Within ωB97M-V//r²SCAN+rVV10, CoCp2 adsorbed on α-cristobalite SiO2(101) with 4.9 F per nm² (associative (non-dissociative) adsorption at 0.61 nm⁻²) (remark: not checked against measurements) is found to have an energy of adsorption, negative when adsorption is favorable of -0.50 eV.